Calculated properties

- In₂BPSb₂ (I-4m2, no. 119): PET-OMAD-S (machine-learned potential) bulk modulus 62 GPa
- CrNi₅ intermetallic (P-62m, no. 189): MACE-MPA-0 (machine-learned potential) bulk modulus 202 GPa
- Cu₂SnO₂ (copper tin oxide) (C2/c, no. 15): PET-MAD-S 1.6 (machine-learned potential) bulk modulus 74 GPa
- WMoRu2 (Pmmm): DFT-r2SCAN bulk modulus 311 GPa
- AuIn₄SbAs₄ (Imm2, no. 44): DFT-PBEsol bulk modulus 55 GPa
- CoGa₂Se₄ (cobalt gallium selenide) (I-42m, no. 121): DFT-r2SCAN bulk modulus 46 GPa
- AgBa₄LiC₂O₁₀ (I-42m, no. 121): MACE-MPA-0 (machine-learned potential) bulk modulus 59 GPa
- ScPd₅S (scandium palladium sulfide) (P4/mmm, no. 123): SevenNet-l3i5 (machine-learned potential) bulk modulus 144 GPa
- Ta4Nb2Mo (Cmmm): DFT-PBEsol bulk modulus 203 GPa
- Mg₃Ta₂O₈ (magnesium tantalum oxide) (R-3m, no. 166): PET-OMAD-S+D3(BJ) (machine-learned potential) bulk modulus 129 GPa
- Ti₄CuInN₂ (titanium copper indium nitride) (P-6m2, no. 187): DFT-PBEsol bulk modulus 159 GPa
- Li2TlRhO4 (P2/m): DFT-HSE06 bulk modulus 107 GPa